According to r2SCAN+U, RbBeTiF7 (P3) has a formation energy of -3.52 eV/atom.
At the r2SCAN+rVV10 level, HgReCl6 (R-3) shows a formation energy of -0.86 eV/atom.
At the DFT (PBE) level, TlHg2F3 (P4/nmm) shows a formation energy of -1.36 eV/atom.
According to r2SCAN meta-GGA, CsAgPdCl6 (F-43m) has a formation energy of -0.97 eV/atom.
At the r2SCAN+U level, Sr2CoPoO6 (P21/c) shows a formation energy of -2.02 eV/atom.
According to DFT (PBE), ZnSO4 (Pc) has a formation energy of -1.41 eV/atom. In experiments on ZnSO4 (Pnma), the formation enthalpy is -983 kJ/mol (298 K).
According to r2SCAN+rVV10, Na2Mn2CuP2Cl (P4/nmm) has a formation energy of -0.91 eV/atom.
According to r2SCAN+rVV10, Ba3AlP3 (Cmce) has a formation energy of -1.25 eV/atom.
At the r2SCAN meta-GGA level, WNi4 (I4/m) shows a formation energy of -0.06 eV/atom.
According to r2SCAN meta-GGA, Zn2B2O5 (C2) (no spin) has a formation energy of -2.08 eV/atom.
At the r2SCAN meta-GGA level, MnCuAs (P4/nmm) shows a formation energy of -0.21 eV/atom.
According to r2SCANh, Li4SnO4 (P-43m) has a formation energy of -1.96 eV/atom.
At the HSE06 hybrid DFT level, CsKPd2F6 (Fm-3m) shows a formation energy of -2.03 eV/atom.
At the r2SCAN+D4 level, AsOF3 (Imm2) shows a formation energy of -1.74 eV/atom.
According to r2SCAN+rVV10, BiAl4Se5 (P1) has a formation energy of -0.79 eV/atom.
According to r2SCAN+rVV10, CsAg2F5 (C2/c) has a formation energy of -1.78 eV/atom.
According to r2SCAN+rVV10, NaGeBr3 (Cmc21) has a formation energy of -1.03 eV/atom.
At the DFT (PBE) level, Lu4Ru7Ge6 (Im-3m) shows a formation energy of -0.58 eV/atom.
At the DFT (PBE) level, LaB8 (R-3m) shows a formation energy of -0.08 eV/atom.
According to DFT (PBE), Rb3FeS3 (P-62m) has a formation energy of -0.85 eV/atom.
According to DFT (PBE), Co2ZrGa Heusler alloy has a formation energy of -0.44 eV/atom.
According to r2SCAN+rVV10, Cs4IrSbCl12 (P4/mmm) has a formation energy of -1.64 eV/atom.
At the r2SCAN+rVV10 level, MgSnF6 (Fm-3m) shows a formation energy of -3.19 eV/atom.
According to r2SCAN meta-GGA, KCuMnF6 (I-4m2) has a formation energy of -2.59 eV/atom.